Simulation summary

Calculations on V_O–H_i in rhombohedral LaAlO3 [R-3c, #167] (charge +1, C2 symmetry, local vibrational mode: the 2nd highest of 3) with RPBE at r2SCAN's lattice (remark: the H fills the vacancy) yield a harmonic frequency calculated in the 80-atom host supercell with one k-point of 1007 cm-1.
With r2SCAN+rVV10, we obtain for α-PbO2-type TiO2 with 1 Al for Ti and 1 V for Ti in 16 formula units (lowest arrangement found, stress-free, space group C2) (remark: not checked against measurements; the α-PbO2-type cell's phonons weren't tested) a smallest unit-cell parameter of 4.515 Å, a second-largest lattice parameter of 4.868 Å, a maximum cell edge length, max(a, b, c) of 5.482 Å, a formula unit volume Vfu of 30.12 Å³ and a maximum displacement d_max from ideal sites of 0.16 Å.
Calculations on a C atom (in C4H4S; bonded to H and C, and to 2 Rh of the surface) of reacted thiophene (rearranged) on pristine Rh(111) (adsorbate coverage of 1.01 per nm²) with r2SCAN ΔSCF on r2SCAN+rVV10 geometries (remark: not checked against measurements; other products may be lower) yield a core-level C 1s binding-energy shift (relative to C bonded to H, C and S in gaseous thiophene, after adding the adsorbate-free surface's work function) of -2.09 eV, an initial-state part of the C 1s shift (relative to C bonded to H, C and S in gaseous thiophene, after adding the adsorbate-free surface's work function) of 1.26 eV and a final-state (screening) part of the C 1s shift (relative to C bonded to H, C and S in gaseous thiophene, after adding the adsorbate-free surface's work function) of -3.35 eV.
With PW6B95-D3(BJ)//ωB97X-D3(BJ), we obtain for the reactant complex of the gas-phase reaction CoCp(CO) + B(OH)(OSiH3)2 → CoH(OB(OSiH3)2)Cp(CO) (triplet; second reactant: a molecular model of boron's hydroxyl; surface modeled: silica) (remark: not checked against measurements) a H(298 K) − ΣH(free reactants, 298 K) of -42.8 kJ/mol.
With DFT (r2SCAN), we obtain for single missing O atom in a stack of amorphous SiO2 between two TaN(001) electrodes with 4.0 further O atoms per nm² (distance to the outermost electrode plane 3.9 Å, interface 1, in am-SiO2, coordination 2 Si, sheet density 8.0×10¹³ cm⁻²) (remark: one site in one model; not checked against measurements) a defect formation energy for electrons exchanged with the electrode Fermi level, with respect to O2 molecules of 5.39 eV and a relocation energy of oxygen from this site to the nearest interface (negative if favorable) of 1.69 eV.
With r2SCAN ΔSCF on r2SCAN+rVV10 geometries, we obtain for a surface Ru atom (bonded to 6 Al and 4 Ru, and to 2 C of the adsorbate; 0.2 Å above the adsorbate-free surface's top heavy atom; one of 2 alike) beside intact adsorbed Cr(CO)6 on bare RuAl (110) substrate (adsorbate coverage of 1.00 per nm²) (remark: its lab check passed, but had no case like this; at best metastable, as a reacted form is lower) a Ru 3d5/2 binding energy shift relative to the substrate peak of 0.53 eV, an initial-state contribution to the substrate-referenced ruthenium 3d5/2 binding-energy shift of 0.46 eV and a final-state relaxation term in BE(Ru 3d5/2) − BE(substrate Ru 3d5/2) of 0.07 eV.
Calculations on CH3CC(O)CCHCHC on the (111) surface of iridium with r2SCAN+rVV10//rev-vdW-DF2 (remark: the same calculation in rev-vdW-DF2 missed its lab check) yield a formation energy referenced to gas-phase CH4, H2O and H2 of 7.75 eV.
With transition-state theory on rev-vdW-DF2//r2SCAN+rVV10 (no better than guessing on published processes), we obtain for the initial uptake of HfCl4 after the inhibitor butylphosphonic acid (100 Pa; a layer with a one-molecule gap in each cell wherever it stays, which leaves SiOCH with none) on clean Cu(111) vs. SiOCH modelled as methylated a-SiO2 with 2.8 Si-CH3/nm² and 1.4 OH/nm² (10 Pa precursor partial pressure) (remark: this method missed its lab check on sticking probabilities; first steps on ideal surfaces, not a film's selectivity; one patch of a glass that a learned potential made; the slab may have a lower form; this approach missed its lab check on selectivity; uptake on Cu(111) is rough) a base-10 logarithm of the uptake rate on Cu(111) relative to SiOCH at 150 °C of -12.5, a base-10 logarithm of the uptake rate on Cu(111) relative to SiOCH at 250 °C of -10.1 and a base-10 logarithm of the uptake rate on Cu(111) relative to SiOCH at 350 °C of -8.5.